Calculated properties

* bare C54-TiSi2(001), N atom (bonded to 2 C, and to Ti of the surface; one of 2 alike) of intact adsorbed Sn(NMe2)4, coverage 0.64 per nm²: r²SCAN+rVV10 (remark: the thin slab distorts; the surface is metastable, as it has a lower form; partly dissociated, with a bond stretched by over 18%; at best metastable, as a reacted form is lower) distance from N to its nearest bonded C neighbour 1.46 Å, longest N–C bond 1.47 Å, nitrogen–titanium bond distance to the surface 2.06 Å, height z (z = 0 at the top heavy atom of the adsorbate-free surface) 2.2 Å
* H-covered Si(100)-p(2×1) with all dimers doubly occupied (one H per dimer Si), N atom (in C8H18N2Ni; bonded to 2 C and Ni; one of 2 alike) of the adsorbed product of the step Si-H* + Ni(iPr-amd)2 → Si-Ni(iPr-amd)* + HiPr-amd (iPr-amd = N,N'-diisopropylacetamidinato), areal coverage of 0.85 per square nanometer: r²SCAN+rVV10 (remark: the product may have lower forms) distance from N to its nearest bonded C neighbour 1.33 Å, longest N–C bond 1.45 Å, d(N–Ni) 1.94 Å, height z (z = 0 at the top heavy atom of the adsorbate-free surface) 3.5 Å